Calculated properties

Within HSE06, the (001) surface of Nb10Mo (C2/m) (6.2 Å film) (remark: doubtful: it includes the strain energy of another functional's geometry) is found to have a surface energy per unit area of 2.62 J/m2. Sn_{Sb} (site 1 of 2) in ordered In0.75Ga0.25Sb (C2) (1 in 12) was studied in HSE06, where its electronic density of states near the Fermi level (within about 0.4 eV) equals 0.377 states/eV per atom.